B2 NiGa (Pm-3m), neutral Ga vacancy, 32-atom cell, Ga-rich by PET-MAD-S 1.6 (machine-learned potential) -> energy of formation 1.3 eV